Simulation summary

Interstitial O in TaB2 (P6/mmm) (under 1 bar each of H2O and H2, if no compound forms) was studied in r2SCAN+rVV10 on rescaled r2SCAN geometries (remark: not checked against measurements; the real crystal is probably full of vacancies, unlike this ideal one), where its log₁₀ solubility of O (O/host atomic ratio) at 100 °C equals -52.9, its log₁₀ solubility of O (O/host atomic ratio) at 400 °C equals -30.3 and its log₁₀ solubility of O (O/host atomic ratio) at 800 °C equals -19.7.
Within RPBE on rescaled r2SCAN geometries, O at an interstitial site in AlV2C (P63/mmc, #194) (P_H2O = P_H2 = 1 bar, solid solution only, compounds not considered) (remark: not checked against measurements; beyond the dilute limit, so only a formal value) is found to have a log₁₀ solubility of O (O/host atomic ratio) at 100 °C of 2.9, a log₁₀ solubility of O (O/host atomic ratio) at 400 °C of 0.4 and a log₁₀ solubility of O (O/host atomic ratio) at 800 °C of -0.7.
O at an interstitial site in Ta5N6 (P63/mcm, #193) (at 1 bar O2, assuming no compound formation) was studied in RPBE on rescaled r2SCAN geometries (remark: not checked against measurements; the real crystal is probably full of vacancies, unlike this ideal one), where its log₁₀ solubility of O (O/host atomic ratio) at 100 °C equals -21.2, its log₁₀ solubility of O (O/host atomic ratio) at 400 °C equals -14.1 and its log₁₀ solubility of O (O/host atomic ratio) at 800 °C equals -10.7.
O at an interstitial site in NbN (P-6m2, #187) (P_H2O = P_H2 = 1 bar, solid solution only, compounds not considered) was studied in PBEsol on rescaled r2SCAN geometries (remark: not checked against measurements), where its log₁₀ solubility of O (O/host atomic ratio) at 100 °C equals -41.5, its log₁₀ solubility of O (O/host atomic ratio) at 400 °C equals -24.2 and its log₁₀ solubility of O (O/host atomic ratio) at 800 °C equals -16.1.